formula  system  theory  remark  surface stress f along the 4.75 Å cell axis (f > 0 for tension) [N/m]  surface stress τ transverse to the 4.75 Å unit-cell edge (τ > 0 tensile) [N/m]  magnitude of the surface shear stress along the 4.75 Å cell edge [N/m]
a free-standing (01-12) film of 8 cation layers cut from α (corundum, R-3c) Al2O3  indexed on a 4.8 × 4.8 × 13.0 Å cell, with 1 × (O added as a peroxide) on each face per 24 Å² cell  r²SCAN+rVV10  not checked against measurements  -0.71  0.84  0.00